Simulation summary

rev-vdW-DF2 gives SiHBr2 adsorbed on Si-terminated C49-TiSi2(021) (axes a < c < b) a nearest-neighbor distance from adsorbate Si to surface Si of 2.30 Å, a smallest bond length between Si of the adsorbate and Ti of the surface of 2.87 Å, a smallest bond length between H of the adsorbate and Ti of the surface of 1.97 Å, an adsorbate Br–Si bond length of 2.23 Å and an adsorbate Si–H bond length of 1.56 Å.
rev-vdW-DF2 predicts that adsorbed SiF$_{2}$I on Si-terminated tetragonal WSi$_{2}$(112) (remark: some starts fell apart, so it may be short-lived) has a nearest-neighbor distance from adsorbate Si to surface Si of 2.34 Å, an adsorbate F–Si bond length of 1.60 Å and an adsorbate Si–I bond length of 2.47 Å.